Compound; Space group; Case; Functional; Remark; Result
palladium monosilicide; Pnma, #62; hop of a host Pd atom into an adjacent Pd vacancy, migration path of 2.91 Å, initial-to-final site vector (-0.01, -0.5, -0.38) in crystal coordinates; r²SCAN; not checked against measurements; activation barrier for the jump 1.59 eV
CNH* ⟶ CN* + H* at the Si-terminated (011) facet of RhSi (MnP structure type, lattice constants b < a < c); -; -; RPBE//rev-vdW-DF2; -; transition-state energy relative to the adsorbed reactant 0.88 eV
alpha-quartz silica; P3_221, #154; Ga–H complex (Ga_{Si}–H_{i}), charge +1, spin 1/2, about C1 symmetry, nucleus: O with 2 Si at 1.58 to 1.64 Å, 2.56 Å from the atom with the most spin; HSE; HSE06, which gave the structure, may spread the hole too far; "¹⁷O A_iso -2.86 MHz; ¹⁷O anisotropic HFCC A_aniso (A∥ = A_iso + 2A_aniso) -11.0 MHz; C_Q(¹⁷O) -5.00 MHz; η_Q 0.39; ∫(ρ↑ − ρ↓) dV over the atom's Voronoi cell 0.059 electrons; site-projected net spin of s character (PAW sphere) 0.001 electrons"
the aqueous conversion of [Pb(HO2)(OH)(H2O)2] (distorted seesaw, singlet, ligand bound by 1 O, protonated at O) to [Pb(H2O2)(OH)2] (trigonal pyramidal, singlet, ligand bound by 1 OH, protonated at O and coordinated O); -; "balanced by liquid water; ligand, in any protonation state: peroxide"; ωB97M-V/SMD//B3LYP-D4 with no outer waters; not checked against measurements; standard Gibbs free energy change at 25 °C 0.9 kJ mol⁻¹
amorphous InGaZnO4 (cooled at 270 K/ps); -; "O atom (bonded to 2 Ga and 1 Zn; 3.49 Å from the defect) at an O vacancy (charge 0; the missing O was bonded to 3 In and 1 Ga; nearest metals In at 1.5 Å, In at 2.1 Å, In at 2.4 Å, Ga at 2.8 Å and In at 3.7 Å)"; LAK on r2SCAN geometries; "such values missed their lab check; a learned potential made the glass"; ¹⁷O quadrupole coupling C_Q (eQV_zz/h) 3.49 MHz
gas-phase reaction ZnMe2(NH2Me) → ZnMe2 + MeNH2; -; -; PBE0-D3(BJ); -; "Zn-N internuclear distance to the outgoing ligand in the undissociated reactant 2.346 Å; overall Wiberg-Mayer bond order between the leaving ligand and the rest of the complex 0.09; relaxed force constant of the bond that breaks 27 N/m; Bader fragment charge of the leaving ligand before dissociation 0.07 e; electronic dissociation energy to unrelaxed fragments 50 kJ mol⁻¹"
CH3CHC on Ru(10-11); -; -; rev-vdW-DF2; -; "shortest C–Ru bond length between adsorbate and surface 2.12 Å; longest C-C bond length in the adsorbate 1.51 Å; C–H bond length in the adsorbate 1.10 Å"
trimolybdenum silicide; Pm-3n, #223; 0.2 at.% Mo-rich; RPBE + transition-state theory with r2SCAN vibrations; "the same calculation in r2SCAN missed its lab check on diffusion in compounds; a lower path may exist"; "activation energy for net-transport (not tracer) diffusion of Si at 300 °C 5.12 eV; log10 D_Si (cm²/s) at 100 °C, net transport, not tracer -72.1; log10 D_Si (cm²/s) at 300 °C, net transport, not tracer -48.0; log10 D_Si (cm²/s) at 400 °C, net transport, not tracer -41.3"